First-principles data

We ran r2SCAN on Cs2BaCd2O4 (#12) and found that its lowest optical phonon at the zone centre (negative if imaginary) is 44.02 cm⁻¹. When LaCo2Ag (#123) is calculated with r2SCAN, the lowest optical phonon at the zone centre (negative if imaginary) is 50.30 cm⁻¹. We ran PBEsol on Ir4Ni (R-3m) and found that its lowest optical phonon at the zone centre (negative if imaginary) is 69.87 cm⁻¹. We ran HSE06 on Mg2GaSi (#38) (uniaxially strained by -2.25% along [100]) and found that its lowest optical phonon at the zone centre (negative if imaginary) is 126.7 cm⁻¹. We ran r2SCAN on ordered Sn0.375Si0.125Ge0.5 (#38) ((100) biaxial strain, ε = -0.5%) and found that its lowest optical phonon at the zone centre (negative if imaginary) is 44.50 cm⁻¹. We ran HSE06 on hcp Fe (+0.75% [0001]/[1-100] shear strain) and found that its lowest optical phonon at the zone centre (negative if imaginary) is 253.7 cm⁻¹. When M-YTaO4 (#15) (at a pressure of 4.5 GPa) is calculated with r2SCAN, the lowest optical phonon at the zone centre (negative if imaginary) is 119.8 cm⁻¹. When CaZnOS (#186) (uniaxial strain ∥ [11-20]: +1.5%, transverse dimensions constant) is calculated with PBEsol, the lowest optical phonon at the zone centre (negative if imaginary) is 64.30 cm⁻¹, the mean electronic relative permittivity is 4.937 and the long-wavelength refractive index (mean over directions) is 2.222. When Ag2Si (#166) is calculated with HSE06, the lowest optical phonon at the zone centre (negative if imaginary) is 44.54 cm⁻¹. We ran HSE06 on Ti4GaGe (#187) (cell parameters taken from Ti4GaSn) and found that its lowest optical phonon at the zone centre (negative if imaginary) is 129.0 cm⁻¹. We ran PBEsol on MoCo3 (#139) (cell parameters taken from MoPt3) and found that its lowest optical phonon at the zone centre (negative if imaginary) is -83.83 cm⁻¹. When TaRe3S4Se4 (P3m1) is calculated with rVV10, the lowest optical phonon at the zone centre (negative if imaginary) is 15.67 cm⁻¹. When MnTe2 (#164) (cell parameters taken from VTe2) is calculated with BEEF-vdW (remark: doubtful: it relaxed to a cell whose proportions differ from the given one's by over 8%), the lowest optical phonon at the zone centre (negative if imaginary) is 91.19 cm⁻¹. We ran SevenNet-0 (machine-learned potential) on YRhCoP2 (#119) (cell parameters taken from CaRhCoP2) and found that its lowest optical phonon at the zone centre (negative if imaginary) is 81.95 cm⁻¹. We ran r2SCAN on CsRbSrTe2O8 (#160) and found that its lowest optical phonon at the zone centre (negative if imaginary) is -63.49 cm⁻¹, its mean electronic relative permittivity is 2.874, its long-wavelength refractive index (mean over directions) is 1.695 and its birefringence (extraordinary less ordinary index) is -0.017. When KPtO6I (#149) ((11-20) biaxial strain, ε = +0.75%) is calculated with r2SCAN, the lowest optical phonon at the zone centre (negative if imaginary) is 102.0 cm⁻¹, the mean electronic relative permittivity is 3.777 and the long-wavelength refractive index (mean over directions) is 1.944.